{"formula": "cubic perovskite SrSiO₃", "xc": "DFT (LDA)", "remark": "without LO-TO splitting", "highest optical phonon frequency at Γ [cm-1]": 650}
{"formula": "Bi2SeO6", "sg": "Ccce", "xc": "DFT (r2SCAN)", "formation enthalpy [eV per atom]": -1.1}
{"formula": "Al3 In1 P3 Sb1", "sg": "#25", "case": "ε_biax = -3% in the (001) plane", "xc": "r2SCAN-L", "volume per atom [Å³/atom]": 23}
{"formula": "LuNbAl4", "sg": "F-43m", "xc": "r2SCAN-L", "formation enthalpy [eV per atom]": -0.5}
{"formula": "Co1 Pd1 Sn2", "sg": "#164", "case": "fixed CoCuSn₂ cell", "xc": "HSE03+SOC", "electronic density of states near the Fermi level (within about 0.2 eV) [states/eV per atom]": 0.440, "mean magnitude of the group velocity on the Fermi surface [10⁵ m/s]": 7.921}
{"formula": "Al4 As6 B1 Ga1", "sg": "#8", "case": "fixed GaAl₄BP₆ cell", "xc": "DFT (r2SCAN)", "lowest optical phonon frequency at Γ (imaginary shown as negative) [cm-1]": 50.46}
{"formula": "HfCuAl", "sg": "P4/nmm", "xc": "SevenNet-l3i5 (machine-learned potential)", "Hill shear modulus [GPa]": 33.41, "Young's modulus (Voigt–Reuss–Hill average) [GPa]": 92.19, "second-order elastic constant C11 [GPa]": 144.7, "second-order elastic constant C12 [GPa]": 103.2, "second-order elastic constant C13 [GPa]": 117.0, "second-order elastic constant C33 [GPa]": 222.9}
{"formula": "Sr1 Zn1", "sg": "#166", "xc": "DFT (LDA)", "electronic density of states near the Fermi level (within about 0.2 eV) [states/eV per atom]": 0.867, "mean magnitude of the group velocity on the Fermi surface [10⁵ m/s]": 3.333}